Compound  Space group  Method  Remark  Conduction-band effective mass [m_e]
BiMgBaF  P4/nmm  MN15-L  -  0.33
SnGe7Si4  P3m1  HISS  -  0.11
Zn2Sn4S3Se3  P3m1  GAM  -  0.38
Au3K3H4F2  Cm  TASK  doubtful  0.90
Rb2Na2SeTe  P4mm  LDA  -  0.21
Pb3CdSn2S6  C2/m  r²SCAN  doubtful  0.20
CdGeTeO6  P312  AK13  -  0.37
anti-Ruddlesden-Popper Sr4Sb2O  I4/mmm  optB86b-vdW+U  -  0.20